Calculated properties

When an O atom (bonded to 2 In and 1 Zn; 3.19 Å from the defect) at interstitial H (charge +1; as a hydroxyl; nearest metals Ga at 2.3 Å, Ga at 2.7 Å, In at 2.8 Å, Zn at 2.9 Å and In at 3.0 Å) in a-InGaZnO₄ obtained at a quenching rate of 3 K ps⁻¹ is calculated with DFT (r2SCAN) (remark: not checked against measurements; a learned potential made the glass; includes a lasting rearrangement of the glass; without the cell's charged background, about 0.2 eV higher per unit of positive charge; with the core hole its sign may differ), the initial-state chemical shift of the O 1s binding energy from its mean in the defect-free film is -0.54 eV and the initial-state contribution to the O 1s binding energy shift, referenced to the same atom with no defect present is -0.05 eV.